Crystal; Case; Theory; Remark; Thermodynamic transition level ε(+2/0) relative to the 4H-SiC valence band maximum [eV]; Thermodynamic transition level ε(+1/0) relative to the 4H-SiC valence band maximum [eV]
O vacancy near the SiO2/4H-SiC(1-100) interface; 2.0 Å into the amorphous SiO2 from interface 1, at a site bonded to 2 Si; TASK; "one site in one model; one charge is only metastable; a nearby site is lower; a lower state of another sort isn't counted; the same calculation in HSE06 missed its lab check"; -0.54; -0.92